First-principles data

Si: silicon with 1 N and 2 S added, and 4 Si removed, in charge state +1, structure 9a4895 was studied in r2SCAN, where its E_rel (start = 0) equals -1.82 eV.